{"formula": "dissociation of adsorbed (CH₃)₂NNH₂ into adsorbed N(CH₃)₂ and adsorbed NH₂ on Ru(0001) bearing 2.5 acetylacetonate ligands per nm²", "case": "1.59 nm² cell, acac: acetylacetonate", "xc": "harmonic transition-state theory on rev-vdW-DF2", "remark": "this method missed its lab check on clean surfaces' barriers; may be too fast, as any rise to the separated fragments isn't counted", "lg(k_fwd/s⁻¹) at 200 °C": 9.6, "lg(k_fwd/s⁻¹) at 300 °C": 10.2, "lg(k_fwd/s⁻¹) at 400 °C": 10.7}